Computed values

[HSE03] tetragonal InBiGaAlSb₄ (I4̄), (100) facet, t_film = 12.8 Å: ionization potential (IP) = 5.18 eV
[DFT (PBE)] MoWS₄, free-standing 2D crystal: ionization potential (IP) = 5.82 eV
[HSEsol] Pt4SeS5Te2, sheet (remark: doubtful): ionization potential (IP) = 5.63 eV
[HSE06 hybrid DFT] diamond cubic elemental silicon (Fd3̄m), (001) facet, film thickness: 10.9 Å, termination: H: ionization potential (IP) = 5.42 eV
[PBE0@PBE] monoclinic TeSe₅ (C2), (100) facet, t_film = 15.8 Å (remark: doubtful: the step to a band edge, which was taken from another method's bands, may not hold here): ionization potential (IP) = 6.13 eV
[PW91] GaAl₂As₃, thin film exposing the (010) face, ~12 Å thick ({110} of the parent cubic lattice), outermost As replaced by P: ionization potential (IP) = 5.31 eV
[PBE+D3(BJ)] rhombohedral cadmium dichloride (CdCl₂) (R3̄m), free-standing 2D crystal, 5-layer slab: ionization potential (IP) = 7.93 eV
[DFT (PBEsol)] InSbTe₃, free-standing 2D crystal (remark: doubtful): ionization potential (IP) = 5.20 eV